Task: estimate the r²SCAN+rVV10 result for the SnS monolayer (SnS structure type) (fixed-cell homogeneous polarization reversal path at a biaxial strain of -1%) (remark: not checked against measurements).
Answer: energy barrier for polarization reversal 79.32 meV per 4-atom cell